Simulation summary

r²SCAN-L run on hexagonal W6Ge2P (No. 189) finished: density of states within about 0.2 eV of the Fermi level = 0.765 states/eV per atom
PBEsol run on trigonal LaZrCo2Si2 (No. 164), -3% (0001) biaxial strain, out-of-plane dimension fixed finished: calculated band gap = 0.0 eV